Simulation summary

C22H32N2O11 in P1 by r2SCAN+rVV10 shifted to the HSE06 gap => n(589 nm) at 3° from the b axis 1.62, index of refraction at 589 nm along a principal axis tilted 29° from a 1.68, refractive index n for 589 nm light polarised at 24° to the c axis 1.72
C4H12I5N in C2/c by r2SCAN+rVV10 shifted to the HSE06 gap => refractive index approximately perpendicular to (001) at a wavelength of 589 nm 1.76, nb(589 nm) 5.69, index of refraction at 589 nm along a principal axis tilted 3° from a 5.63
BaBi2Ta2O9 in I4/mmm by r2SCAN shifted to the HSE06 gap + spin-orbit coupling => ordinary refractive index at 589 nm 2.41, real part of the refractive index for E ∥ c at 589 nm 2.33
Sr3CrP3 in Cmce by r2SCAN+rVV10 shifted to the HSE06 gap => a-axis refractive index at 589 nm 2.22, nb(589 nm) 2.92, real part of the refractive index for E ∥ c at 589 nm 2.90
potassium strontium copper chloride (K2SrCuCl5) in Cmc2_1 by r2SCAN+rVV10 shifted to the HSE06 gap => a-axis refractive index at 589 nm 1.72, nb(589 nm) 1.69, real part of the refractive index for E ∥ c at 589 nm 1.68
rubidium gold uranium selenide (RbAuUSe3) in Cmcm by r2SCAN+rVV10 shifted to the HSE06 gap => a-axis refractive index at 589 nm 2.86, nb(589 nm) 2.47, real part of the refractive index for E ∥ c at 589 nm 3.21
Cs2PdH4F10 in P21/c by r2SCAN shifted to the HSE06 gap => refractive index n for 589 nm light polarised at 7° to the c axis 1.51, nb(589 nm) 1.53, refractive index at 589 nm for light polarized almost perpendicular to the bc plane 1.56
potassium calcium cadmium sulfide (K2CaCd2S4) in C2/m by r2SCAN+rVV10 shifted to the HSE06 gap => real part of the refractive index for E ∥ c at 589 nm 2.17, nb(589 nm) 2.20, index of refraction for 589 nm light polarized perpendicular to the bc-plane 2.23
BaSc(BO3)2 in C2/c by r2SCAN shifted to the HSE06 gap => index of refraction at 589 nm along a principal axis tilted 49° from a 1.01, nb(589 nm) 1.14, refractive index n for 589 nm light polarised at 31° to the c axis 1.64
Fr-K-Ag-Bi compound FrK2Ag3Bi2 in R-3m by r2SCAN+rVV10 shifted to the HSE06 gap => ordinary refractive index at 589 nm 3.97, real part of the refractive index for E ∥ c at 589 nm 5.16
Li2TaNbO4 in P-6m2 by r2SCAN shifted to the HSE06 gap => ordinary refractive index at 589 nm 3.38, real part of the refractive index for E ∥ c at 589 nm 2.14
InSbTe3 in R3m by r2SCAN+rVV10 shifted to the HSE06 gap => ordinary refractive index at 589 nm 4.38, real part of the refractive index for E ∥ c at 589 nm 4.68
HfH2Te in R3m by r2SCAN shifted to the HSE06 gap => ordinary refractive index at 589 nm 3.54, real part of the refractive index for E ∥ c at 589 nm 4.44
DyTbO2Se in P3m1 by r2SCAN shifted to the HSE06 gap => ordinary refractive index at 589 nm 2.31, real part of the refractive index for E ∥ c at 589 nm 2.34
C10H12N2O4Zn in P2/c by r2SCAN+rVV10 shifted to the HSE06 gap => refractive index n for 589 nm light polarised at 52° to the c axis 1.56, nb(589 nm) 1.87, index of refraction at 589 nm along a principal axis tilted 37° from a 1.88
CH6CaN2O10Re2 in P-1 by r2SCAN+rVV10 shifted to the HSE06 gap => n(589 nm) at 26° from the b axis 1.81, index of refraction at 589 nm along a principal axis tilted 14° from a 1.86, refractive index n for 589 nm light polarised at 41° to the c axis 1.88
C7H6ClNO5 in P-1 by r2SCAN+rVV10 shifted to the HSE06 gap => n(589 nm) at 31° from the b axis 1.53, index of refraction at 589 nm along a principal axis tilted 40° from a 1.96, refractive index n for 589 nm light polarised at 46° to the c axis 2.05
lanthanum copper selenide (LaCuSe2) in P2_1/c by r2SCAN+rVV10 shifted to the HSE06 gap => nb(589 nm) 3.45, refractive index at 589 nm for light polarized almost perpendicular to the bc plane 3.52, refractive index n for 589 nm light polarised at 8° to the c axis 3.53
cesium tin selenide (Cs2Sn2Se3) in P-1 by r2SCAN+rVV10 shifted to the HSE06 gap => n(589 nm) at 39° from the b axis 2.58, index of refraction at 589 nm along a principal axis tilted 26° from a 3.17, refractive index n for 589 nm light polarised at 18° to the c axis 3.56
Cs3PaPu3Se8 in R-3m by r2SCAN+rVV10 shifted to the HSE06 gap => ordinary refractive index at 589 nm 2.30, real part of the refractive index for E ∥ c at 589 nm 2.18
strontium titanium nitride (SrTiN2) in P4/nmm by r2SCAN shifted to the HSE06 gap => ordinary refractive index at 589 nm 2.95, real part of the refractive index for E ∥ c at 589 nm 2.81
NaCo2As3O10 in P-1 by r2SCAN+U shifted to the HSE06 gap => refractive index n for 589 nm light polarised at 51° to the c axis 1.81, n(589 nm) at 38° from the b axis 1.83, refractive index n for 589 nm light polarised at 44° to the c axis 1.85
C4H10CaN8O6 in P-1 by r2SCAN+rVV10 shifted to the HSE06 gap => index of refraction at 589 nm along a principal axis tilted 29° from a 1.51, refractive index n for 589 nm light polarised at 49° to the c axis 1.80, refractive index n for 589 nm light polarised at 45° to the c axis 2.17
NaPtPS4 in I4/mcm by r2SCAN shifted to the HSE06 gap => ordinary refractive index at 589 nm 2.15, real part of the refractive index for E ∥ c at 589 nm 2.75